First-principles data

Calculations on Mo2Co3Cu [P-6m2, hexagonal] with EAM (force field) yield an elastic constant C44 of 34.70 GPa, a Poisson's ratio (Hill average) of 0.445, a longitudinal speed of sound in a polycrystal of 4.111 km/s, a transverse speed of sound in a polycrystal of 1.299 km/s and an elastic Debye temperature of 186.1 K.
With PET-OMAD-S (machine-learned potential), we obtain for Ga3Al2N3P2 [R3m, rhombohedral] an elastic constant C44 of 61.53 GPa, a Poisson's ratio (Hill average) of 0.287, a Vickers hardness (empirical estimate) of 9.107 GPa, a longitudinal speed of sound in a polycrystal of 6.880 km/s, a transverse speed of sound in a polycrystal of 3.757 km/s and an elastic Debye temperature of 514.4 K.
With PET-OMat-S+D3(BJ) (machine-learned potential), we obtain for SrGaAlTe4 [P4/nbm] an elastic constant C44 of 18.51 GPa, a Poisson's ratio (Hill average) of 0.245, a longitudinal speed of sound in a polycrystal of 3.100 km/s, a transverse speed of sound in a polycrystal of 1.801 km/s and an elastic Debye temperature of 187.8 K.
With PET-OMAD-S (machine-learned potential), we obtain for TiAu4 [I4/mmm, tetragonal] an elastic constant C44 of 62.66 GPa, a Poisson's ratio (Hill average) of 0.395, a longitudinal speed of sound in a polycrystal of 3.583 km/s, a transverse speed of sound in a polycrystal of 1.490 km/s and an elastic Debye temperature of 192.3 K.
Calculations on LaPdSb [F-43m] with PBEsol yield an elastic constant C44 of 30.31 GPa, a Poisson's ratio (Hill average) of 0.316, a longitudinal speed of sound in a polycrystal of 4.151 km/s, a transverse speed of sound in a polycrystal of 2.154 km/s and an elastic Debye temperature of 243.6 K.
With PET-OMAD-S (machine-learned potential), we obtain for In4AlSb5 [R3m, rhombohedral] an elastic constant C44 of 18.99 GPa, a Poisson's ratio (Hill average) of 0.281, a Vickers hardness (empirical estimate) of 3.262 GPa, a longitudinal speed of sound in a polycrystal of 3.613 km/s, a transverse speed of sound in a polycrystal of 1.994 km/s and an elastic Debye temperature of 205.3 K.
Calculations on Y2IrPdC [P4/mmm] with PET-OMat-S (machine-learned potential) yield an elastic constant C44 of 30.14 GPa, a Poisson's ratio (Hill average) of 0.299, a longitudinal speed of sound in a polycrystal of 4.758 km/s, a transverse speed of sound in a polycrystal of 2.546 km/s and an elastic Debye temperature of 316.9 K.
With PET-MAD-S 1.6 (machine-learned potential), we obtain for HfSiC2 [P63mc, hexagonal] an elastic constant C44 of 59.02 GPa, a Poisson's ratio (Hill average) of 0.294, a longitudinal speed of sound in a polycrystal of 6.005 km/s, a transverse speed of sound in a polycrystal of 3.244 km/s and an elastic Debye temperature of 457.1 K.
Calculations on Ag2CuPS4 [I-4, tetragonal] with PET-OMAD-S (machine-learned potential) yield an elastic constant C44 of 23.20 GPa, a Poisson's ratio (Hill average) of 0.382, a longitudinal speed of sound in a polycrystal of 4.551 km/s, a transverse speed of sound in a polycrystal of 1.989 km/s and an elastic Debye temperature of 249.6 K.
With r2SCAN, we obtain for CoGaGe [F-43m, cubic] an elastic constant C44 of 47.73 GPa, a Poisson's ratio (Hill average) of 0.360, a longitudinal speed of sound in a polycrystal of 5.092 km/s, a transverse speed of sound in a polycrystal of 2.382 km/s and an elastic Debye temperature of 327.4 K.
With PET-OMat-S (machine-learned potential), we obtain for CsCdP [P63/mmc, hexagonal] an elastic constant C44 of 11.67 GPa, a Poisson's ratio (Hill average) of 0.207, a longitudinal speed of sound in a polycrystal of 3.268 km/s, a transverse speed of sound in a polycrystal of 1.987 km/s and an elastic Debye temperature of 202.2 K.
Calculations on Ta3Co [P4/mmm, tetragonal] with EAM (force field) yield an elastic constant C44 of 78.70 GPa, a Poisson's ratio (Hill average) of 0.355, a longitudinal speed of sound in a polycrystal of 3.863 km/s, a transverse speed of sound in a polycrystal of 1.831 km/s and an elastic Debye temperature of 242.4 K.